Simulation summary

Calculations on Mg2ZnP2 [P-3m1] with r²SCAN yield an electronic permittivity by r2SCAN of 9.36.
With r²SCAN, we obtain for Tl₂SiCl₆ [#225] an electronic permittivity by r2SCAN of 3.77.